HfC [Fm-3m], in tension along [110], other stresses relaxed / DFT-r2SCAN (remark: past the first instability in r2SCAN) / E_strain at tensile strain ε = 32.5% 1042.0 meV per atom / E_strain at tensile strain ε = 35% 1147.2 meV per atom
GeTe [R3m], polar rhombohedral structure, in compression along [2-1-10], other stresses relaxed / DFT-r2SCAN (remark: past the first instability in r2SCAN) / energy increase ΔE over the unstrained state at 14% compressive strain 111.7 meV per atom / energy increase ΔE over the unstrained state at 16% compressive strain 158.0 meV per atom / energy increase ΔE over the unstrained state at 18% compressive strain 217.4 meV per atom / energy increase ΔE over the unstrained state at 19% compressive strain 251.1 meV per atom / energy increase ΔE over the unstrained state at 19.5% compressive strain 268.1 meV per atom / energy increase ΔE over the unstrained state at 20% compressive strain 283.6 meV per atom